DFT results

1. tetragonal Ta$_{3}$Te$_{2}$ (I4/mmm), free-standing 2D crystal, 2 layers: rMS-RPBEl density of states within about 0.2 eV of the Fermi level 0.469 states/eV per atom
2. PtAg3 (R-3m), (11-20) surface, 4.2 Å film: PBEsol density of states within about 0.2 eV of the Fermi level 0.691 states/eV per atom
3. TiNb$_{2}$Ga$_{2}$, slab model of the (100) surface, about 14 Å thick (on the ordered crystal's own axes), with Ge for the outermost Ga: PBEsol density of states within about 0.2 eV of the Fermi level 0.856 states/eV per atom, spin polarisation near the Fermi level -0.93 %, largest spin moment on one atom 0.390 μB
4. monoclinic FeCr$_{2}$Se$_{4}$ (C2/m): OFR2 density of states within about 0.2 eV of the Fermi level 0.411 states/eV per atom, spin polarisation near the Fermi level 95.24 %, largest spin moment on one atom 2.989 μB [lab value: ordered moment 3.4 μB (monoclinic, for Fe, neutron diffraction)]